r²SCAN+rVV10 run on SrCaZr2O6 (#26) finished: volume = 13.3 Å³ per atom
rev-vdW-DF2 run on In2Ga2AsP3 (#25) finished: theoretical minimum direct band gap = 0.425 eV